Computed values

At the r²SCAN level, an O atom (bonded to 2 In, 1 Ga and 1 Zn; 3.00 Å from the defect) at an O vacancy holding two H (charge 0; as two H on metals; the missing O was bonded to 2 In, 1 Ga and 1 Zn; nearest metals Zn at 2.0 Å, Ga at 2.4 Å, In at 2.5 Å, In at 2.5 Å and Ga at 3.3 Å) in amorphous InGaZnO4 of low density (4.75 g/cm³) (remark: not checked against measurements; a learned potential made the glass; with the core hole its sign may differ) shows an initial-state O 1s binding-energy shift (relative to its element's mean in the defect-free film) of 0.05 eV and an initial-state O 1s binding-energy shift (relative to the same atom without the defect) of 0.09 eV.